Computed values

zinc-blende CdS (F-43m) by PET-OMAD-S+D3(BJ) (machine-learned potential) → polycrystalline longitudinal elastic wave velocity vl 4.136 km s⁻¹, isotropic aggregate VS 1.761 km s⁻¹, θD^el 205.3 K [measured: CdS (P63mc): longitudinal speed of sound 4.5 km/s (single crystal, 300 K, piezoelectrically active mode), Debye temperature 215 K (from elastic constants, low-temperature limit, T = 0); CdS (hexagonal, point group 6mm, P63mc): transverse speed of sound 1800 m/s (single crystal, shear mode)]